First-principles data

Within DFT-r2SCAN, C24H32N2O4 (P-1, triclinic) is found to have a band gap Eg neglecting spin-orbit coupling (r2SCAN) of 2.67 eV.